First-principles data

Cs2Sb4S7 (C2/c) by Boltzmann equation in r2SCAN+rVV10 → mean width of the phonons, as a share of their frequency, at 300 K by the Boltzmann equation in r2SCAN 9.39 %
Ag2HgGeS4 (Pc) by Boltzmann equation in r2SCAN → mean width of the phonons, as a share of their frequency, at 300 K by the Boltzmann equation in r2SCAN 8.75 %
Tm2SnTe (R-3m), temperature: 300 by Boltzmann equation in r2SCAN+rVV10 → mean width of the phonons, as a share of their frequency, at 300 K by the Boltzmann equation in r2SCAN 0.65 %, share of the lattice thermal conductivity that is tunnelling between modes at 300 K by the Boltzmann equation in r2SCAN 0.64 %
BaH(OH) (Pnma), temperature: 300, grain: 20 by Boltzmann equation in r2SCAN → mean width of the phonons, as a share of their frequency, at 300 K by the Boltzmann equation in r2SCAN 24.36 %
Ag2FeI4 (I-42m) by Boltzmann equation in r2SCAN → mean width of the phonons, as a share of their frequency, at 300 K by the Boltzmann equation in r2SCAN 8.41 %
Sb2Se2S (R-3m) by Boltzmann equation in r2SCAN+D4 → mean width of the phonons, as a share of their frequency, at 300 K by the Boltzmann equation in r2SCAN 29.77 %
Sn5Te6 (C2/m), temperature: 300 by Boltzmann equation in r2SCAN → mean width of the phonons, as a share of their frequency, at 300 K by the Boltzmann equation in r2SCAN 3.89 %
potassium calcium fluorocarbonate (KCa(CO3)F) (P-6m2) by Boltzmann equation in r2SCAN → mean width of the phonons, as a share of their frequency, at 300 K by the Boltzmann equation in r2SCAN 10.18 %